DFT results

Task: estimate the HSE06 result for CaGaAlSe2S2 (P21) (-0.8% biaxial strain in the (010) plane).
Answer: theoretical band gap 2.31 eV